Compound	Space group	Case	lab value	Theory	Remark	Result
SnGe7	Pmm2	Sb substituting for Sn, 1 in 4	-	GFN1-xTB (tight binding)	-	density of states within about 0.4 eV of the Fermi level 0.149 states/eV per atom
NaSnP	P63mc	(11-20) surface, 5.8 Å film	-	HSE06@PBE	-	ionization energy 4.56 eV
Ga2AlAs3	P3m1	(11-20) surface, 4.0 Å film	-	r2SCAN	-	mean distance to the nearest neighbour 2.388 Å; distance between the film's outermost nuclei 2.482 Å; shortest distance between two atoms 2.386 Å
InAl2P3	P3m1	-	-	PBE	-	volume 22.6 Å³/atom
t-BaSnF4	-	ultrathin sheet, 2 layers	-	PBEsol	-	ionization energy 5.61 eV
Ga4AlP3As2	Imm2	-	-	GFN1-xTB (tight binding)	-	shear modulus (Hill average) 35.51 GPa; Young's modulus (Hill average) 90.01 GPa
monoclinic TlTi5Se8	C2/m, monoclinic	-	-	GFN1-xTB (tight binding)	doubtful: it relaxed to a cell whose proportions differ from the given one's by over 8%	density of states within about 0.4 eV of the Fermi level 1.698 states/eV per atom
monoclinic HfO2	P21/c	(010) surface, 7.7 Å film	HfO2 (phase not stated): electron affinity = 2.7 eV	PBEsol	-	electron affinity 1.81 eV
orthorhombic CoNiB	Fmmm, orthorhombic	(110) surface plane, 5.3 Å film	-	SevenNet-0 (machine-learned potential)	-	surface energy 2.29 J/m2
PbBr2	-	ultrathin sheet	-	PBEsol	-	electron affinity 4.15 eV
rhombohedral ScCl3	R-3, rhombohedral	ultrathin sheet, 1 layer	-	LDA	-	ionization energy 8.25 eV
cubic LaBi3	Pm-3m, cubic	(111) surface plane, 8.7 Å film	-	PBE	-	mean distance to the nearest neighbour 3.410 Å; distance between the film's outermost nuclei 5.838 Å; shortest distance between two atoms 3.260 Å
rhombohedral Ti2CoCuSb2	R3m, rhombohedral	(11-20) surface plane, 8.4 Å film	-	r2SCAN	doubtful: it includes the strain energy of another functional's geometry	surface energy 1.06 J/m2
TiSi	-	(010) film, about 12 Å thick, with V for the outermost Ti	-	PBEsol	-	mean distance to the nearest neighbour 2.622 Å; height between the outermost atoms 10.06 Å; distance from a replaced site to the nearest atom of the rest of the film 2.623 Å
orthorhombic TiAl2	Cmmm, orthorhombic	(010) surface plane, 17.9 Å film	-	LDA	-	density of states within about 0.2 eV of the Fermi level 0.447 states/eV per atom
monoclinic Ge5SiN8	Pm, monoclinic	neutral germanium vacancy (VGe) (site 5 of 5), 28-atom cell, from the pure elements	-	PBEsol	-	formation energy 9.35 eV
monoclinic Cu3Al2	C2/m, monoclinic	(100) surface plane, 7.1 Å film	-	PBEsol	-	surface energy 1.69 J/m2
rhombohedral ScIn3O6	R3, rhombohedral	-	-	LDA	-	lattice constant a 5.417 Å; lattice constant c 14.36 Å
rhombohedral Li2Cr3TeO8	R-3m, rhombohedral	indium substituting for chromium (InCr), 1 in 6	-	PBEsol	-	calculated gap between filled and empty levels 0.103 eV
2H-ZnSe	-	(10-10) surface plane, 10.5 Å film	ZnSe (F-43m): surface energy = 0.6 J/m² ((110) face, fracture energy, fracture experiments)	PBEsol	doubtful: it includes the strain energy of another functional's geometry	surface energy 0.43 J/m2
LiC6	P6/mmm	(10-10) surface, 7.5 Å film	-	PBEsol	-	surface energy 4.10 J/m2
triclinic BiSb5Te9	P1, triclinic	neutral bismuth-on-antimony antisite (BiSb) (site 4 of 5), 30-atom cell, from the pure elements	-	r²SCAN+D3(BJ)	-	formation energy -0.34 eV
trigonal HgZnS2	P3m1, trigonal	antimony substituting for mercury (SbHg) (site 2 of 3), 1 in 9	-	PBE	doubtful	substitution energy 0.97 eV
InBi	F-43m	-	-	PBEsol	-	density of states within about 0.4 eV of the Fermi level 0.120 states/eV per atom
trigonal Ga2SeS	P3m1, trigonal	ultrathin sheet, 3 layers	-	HSE06@PBE	-	calculated smallest direct gap 2.349 eV
B1 CaTe	-	(001) surface plane, 15.7 Å film	-	PBEsol+D3(BJ)	doubtful: it includes the strain energy of another functional's geometry	surface energy 0.62 J/m2
Ru2Al3	-	(001) surface slab, about 7 Å thick, with Ge for the outermost Al	-	r2SCAN	-	work function 4.57 eV
CoPdNi2	C2/m	(010) surface, 6.5 Å film	-	MACE-MPA-0 (machine-learned potential)	-	surface energy 2.03 J/m2
Co2ICl3	-	ultrathin sheet	-	optB86b-vdW	doubtful: it includes the strain energy of another functional's geometry	energy of mixing from CoCl2 and CoI2 as such sheets 22.01 meV/atom
CGeSi4	Imm2	-	-	PBEsol	-	lattice constant a 3.594 Å; lattice constant b 3.599 Å; lattice constant c 15.54 Å; density 3.255 g/cm³; mean distance to the nearest neighbour 2.173 Å; shortest distance between two atoms 2.042 Å
orthorhombic Ga2AlAs2Sb	Imm2, orthorhombic	-	-	LAK	-	hole mass (harmonic mean over directions) 0.173 m_e
rhombohedral Bi2Se3	R-3m, rhombohedral	ultrathin sheet, 3 layers	-	r²SCAN+D3(BJ)	-	mean electron effective mass 0.12 m_e